Calculated properties

## MgCdSe2 in P-4m2, neutral Mg vacancy, Mg-rich
DFT-r2SCAN results
formation energy: 5.46 eV

## CoTeO₄ in P2₁/c, point defect V_O⁰, under oxygen-rich conditions
DFT-r2SCAN results
formation energy: 1.78 eV

## CdSb₂O₆ in P-31m, point defect V_O⁰, under oxygen-rich conditions
DFT-HSE06 results
formation energy: 3.62 eV

## Ca₂InN in Cmcm, point defect V_N⁰, under nitrogen-rich conditions
DFT-r2SCAN results
formation energy: 1.67 eV

## Cu2ZnSiSeS3 in Pc, neutral Cu vacancy, Cu-rich
DFT-r2SCAN results
formation energy: 0.53 eV

## TlNbO₄ in P2/c, point defect V_Nb⁰, under niobium-rich conditions
DFT-r2SCAN results
formation energy: 14.17 eV

## LuMg₂Ir in Cmcm, point defect V_Mg⁰, under magnesium-rich conditions
DFT-r2SCAN results
formation energy: 1.62 eV

## MnIr₄ in I4/m, point defect V_Ir⁰, under iridium-rich conditions
DFT-r2SCAN results
formation energy: 2.05 eV

## Sn2As2Te5 in P-3m1, neutral Te vacancy, Te-rich
r²SCAN+rVV10 results
formation energy: 1.24 eV

## ordered Mg₀.₈Hg₀.₂S in R3m, point defect V_Mg⁰, under magnesium-rich conditions
DFT-r2SCAN results
formation energy: 5.35 eV

## Ta6C3N in R3, neutral N vacancy, N-rich
DFT-r2SCAN results
formation energy: 2.53 eV

## Hf3Zr5N8 in R-3m, neutral N vacancy, N-rich
DFT-r2SCAN results
formation energy: 3.49 eV

## CaCu₃Ru₄O₁₂ in Im-3, point defect V_O⁰, under oxygen-rich conditions
DFT-PBEsol results
formation energy: 3.13 eV

## Ag2CdGeTe2Se2 in C2, neutral Ag vacancy, Ag-rich
DFT-r2SCAN results
formation energy: 0.53 eV

## CuSbTe in C2/m, point defect V_Te⁰, under tellurium-rich conditions
r²SCAN+rVV10 results
formation energy: 1.23 eV

## Mn2V3O8 in Pca21, neutral O vacancy, O-rich
r²SCAN+U results
formation energy: 3.80 eV

## Zr₆Pd₇Ga₁₆ in Fm-3m, point defect V_Pd⁰, under palladium-rich conditions
DFT-r2SCAN results
formation energy: 1.90 eV

## IrSbS in Pca21, neutral S vacancy, S-rich
DFT-r2SCAN results
formation energy: 3.70 eV

## Li4OBr2 in I4/mmm, neutral Li vacancy, Li-rich
DFT-r2SCAN results
formation energy: 3.88 eV

## CeCoAl in C2/m, point defect V_Co⁰, under cobalt-rich conditions
DFT-r2SCAN results
formation energy: 1.01 eV

## MgZn₂S₃ in Cmc2₁, point defect V_Zn⁰, under zinc-rich conditions
r²SCAN+rVV10 results
formation energy: 4.94 eV

## In₂GeTe in I-42d, point defect V_Te⁰, under tellurium-rich conditions
r²SCANh results
formation energy: 3.02 eV

## TlTmS2 in R-3m, neutral Tl vacancy, Tl-rich
r²SCAN+rVV10 results
formation energy: 1.11 eV

## Y12Si5S28 in P1, neutral S vacancy, S-rich
DFT-r2SCAN results
formation energy: 2.59 eV

## NaHf₃N₄ in C2/m, point defect V_N⁰, under nitrogen-rich conditions
DFT-r2SCAN results
formation energy: 4.23 eV

## Cu2SnSe2S in Cmc21, neutral Cu vacancy, Cu-rich
DFT-r2SCAN results
formation energy: 0.44 eV

## BaPtAl₆ in P4/mmm, point defect V_Ba⁰, under barium-rich conditions
DFT-r2SCAN results
formation energy: 3.27 eV

## Ca₂HfO₄ in Pbca, point defect V_Ca⁰, under calcium-rich conditions
DFT-r2SCAN results
formation energy: 9.33 eV

## HfNb2C3 in P-3m1, neutral C vacancy, C-rich
DFT-r2SCAN results
formation energy: 0.33 eV

## DyAgO₂ in R-3m, point defect V_O⁰, under oxygen-rich conditions
DFT-r2SCAN results
formation energy: 4.68 eV

## Bi₂CdO₄ in I4₁/amd, point defect V_Bi⁰, under bismuth-rich conditions
DFT-r2SCAN results
formation energy: 5.20 eV

## half-Heusler LaPdBi, point defect V_La⁰, under lanthanum-rich conditions
r²SCAN+rVV10 results
formation energy: 4.63 eV